Simulation summary

formula	space group	theory	result
CuAgTl$_{2}$Cl$_{5}$	Cmc2$_{1}$	r²SCAN+U+rVV10	maximum ρλ over the transport axes 519 ×10⁻¹⁶ Ω m²
La$_{2}$CP	P1	r²SCAN	La 5d partial density of states at the Fermi level per eV per La atom 0.48; La 4f partial density of states at the Fermi level per eV per La atom 0.071; C 2p partial density of states at the Fermi level per eV per C atom 0.18; P 3p partial density of states at the Fermi level per eV per P atom 0.077
CsRbTc2O8	R-3m	HSE	calculated minimum direct energy gap 5.20 eV; calculated fundamental gap including spin–orbit effects 5.07 eV
C$_{16}$H$_{18}$Cl$_{2}$N$_{4}$	P$\bar{1}$	r²SCAN+rVV10	electron eff. mass (15° off the (100) normal) 1.1 m_e; effective electron mass along a direction 15° from [010] 2.0 m_e
Na2TcBr6	P21/c	r²SCAN+rVV10 shifted to the HSE06 gap	n(0) 2.12; electronic part of the relative permittivity (ε$_{el}$) 4.50; RI at 589 nm 2.29; birefringence Δn at long wavelengths 0.023; optical anisotropy Δn (589 nm) 0.036; Abbe no. 6.8
Bi$_{2}$Ca$_{2}$Ba$_{2}$O	I4/mmm	r²SCAN+rVV10	mean atoms-in-molecules (AIM) basin volume for Ba 30.1 Å³; mean atoms-in-molecules (AIM) basin volume for Ca 14.4 Å³; mean atoms-in-molecules (AIM) basin volume for Bi 55.0 Å³; mean atoms-in-molecules (AIM) basin volume for O 17.9 Å³
Cr$_{2}$As$_{3}$	C2/m	r²SCAN	maximum ρλ over the transport axes 145 ×10⁻¹⁶ Ω m²
Al$_{3}$AgFe$_{2}$	P4/mmm	r²SCAN	shortest Fe–Al distance 2.45 Å; shortest Ag–Al distance 2.81 Å
Ru$_{2}$BiYO$_{7}$	Imma	r²SCAN shifted to the HSE06 gap	a-axis refractive index at 589 nm 2.12; index of refraction along b at a wavelength of 589 nm 2.65; real part of the refractive index for E ∥ c at 589 nm 2.39
TaAc$_{2}$NaO$_{6}$	P2$_{1}$/c	HSE	calculated minimum direct energy gap 5.91 eV; calculated fundamental gap including spin–orbit effects 5.75 eV; calculated SOC-corrected minimum direct gap 5.82 eV
RbScCl4	Pbcn	r²SCAN+rVV10	volume 32.4 Å³ per atom
MnNa$_{4}$N$_{3}$	C2/c	r²SCAN	3d-projected electron count per Mn site in the occupied bands 5.2; mean energy of the filled manganese 3d states measured from the valence band edge -2.87 eV; 2p-projected electron count per N site in the occupied bands 4.3; mean energy of the filled nitrogen 2p states measured from the valence band edge -2.27 eV
Sn$_{4}$Au$_{2}$Y$_{3}$	C2/m	r²SCAN	reflectance at 450 nm 48 %; reflectance at 550 nm 47 %; reflectance at 633 nm 47 %; reflectance at 650 nm 46 %
Ga$_{4}$AuPt$_{2}$	C2/m	r²SCAN	plasma energy 6.55 eV; r.m.s. Fermi speed 9.20 ×10⁵ m/s; ρ$_{0}$ × λ 11.2 ×10⁻¹⁶ Ω m²; ω$_{p}$,min 4.71 eV; maximum plasma energy ħω_p 7.33 eV; ρλ product along the best axis 9.27 ×10⁻¹⁶ Ω m²
PbSc$_{2}$Se$_{4}$O$_{12}$	P1	r²SCAN	4p-projected electron count per Se site in the occupied bands 2.1; mean energy of the filled selenium 4p states measured from the valence band edge -4.85 eV; 2p-projected electron count per O site in the occupied bands 4.9; mean energy of the filled oxygen 2p states measured from the valence band edge -2.70 eV
CeBiSe2F2	R-3m	r²SCAN	density of states effective mass for electrons 0.82 m_e; effective density of states in the conduction band at room temperature 1.9e+19 cm⁻³; energy separation to the next conduction band of the same spin 0.12 eV; exchange splitting between the conduction band minima of the two spin channels 0.00 eV; hole density-of-states effective mass 28 m_e; effective density of states at the valence band edge at room temperature 3.6e+21 cm⁻³
Cu2InVS4	Ama2	r²SCAN	mean atoms-in-molecules (AIM) basin volume for Cu 13.2 Å³; mean atoms-in-molecules (AIM) basin volume for In 31.9 Å³; mean atoms-in-molecules (AIM) basin volume for V 9.3 Å³; mean atoms-in-molecules (AIM) basin volume for S 28.0 Å³
YPS	P4/nmm	r²SCAN	interband imaginary permittivity ε″ at 0.5 eV 1.3; interband imaginary permittivity ε″ at 0.75 eV 2.5; interband imaginary permittivity ε″ at 1 eV 1.7; interband imaginary permittivity ε″ at 1.25 eV 1.2; interband imaginary permittivity ε″ at 1.5 eV 15; interband imaginary permittivity ε″ at 2 eV 5.2
Sc3Ag2Zn3	P-62m	r²SCAN	width of the hyperbolic region 0.00 eV; mean imaginary part of the interband dielectric function from 800 to 2500 nm 36
Mo$_{4}$W$_{3}$V$_{4}$	I4/mmm	r²SCAN	mean atoms-in-molecules (AIM) basin volume for V 11.3 Å³; mean atoms-in-molecules (AIM) basin volume for W 17.3 Å³; mean atoms-in-molecules (AIM) basin volume for Mo 16.4 Å³
Co$_{2}$Fe$_{7}$Y$_{3}$	R$\bar{3}$m	r²SCAN	mean atoms-in-molecules (AIM) basin volume for Y 15.1 Å³; mean atoms-in-molecules (AIM) basin volume for Fe 16.0 Å³; mean atoms-in-molecules (AIM) basin volume for Co 15.0 Å³
Rh$_{2}$S$_{3}$	Pbcn	r²SCAN	elastic tensor component C$_{44}$ 119 GPa; elastic tensor component C$_{55}$ 68.1 GPa; elastic tensor component C$_{66}$ 77.8 GPa
V$_{4}$Cu$_{3}$YO$_{12}$	C2/m	r²SCAN+U	Y 4d partial density of states at the Fermi level per eV per Y atom 0.005; Cu 3d partial density of states at the Fermi level per eV per Cu atom 0.14; V 3d partial density of states at the Fermi level per eV per V atom 0.37; O 2p partial density of states at the Fermi level per eV per O atom 0.033
La6Ge2SiTe3	C2/m	HSE	calculated E$_{gap}$ 0.00 eV